optB88-vdW//rev-vdW-DF2 run on elementary step CoCl2* → CoCl* + Cl* on the Si termination of CoSi2(111) at 10.8 nm⁻² H precoverage, lateral cell area: 1.12 nm² (remark: the same calculation in rev-vdW-DF2 missed its lab check on clean surfaces' barriers) finished: ETS − EIS, with the adsorbed reactant as initial state = 1.03 eV, reverse barrier referenced to the products adsorbed separately = 1.49 eV, ETS relative to the gas-phase reactant = -2.30 eV, difference in gas-referenced transition-state energy between the covered and clean surfaces (covered − clean) = 0.81 eV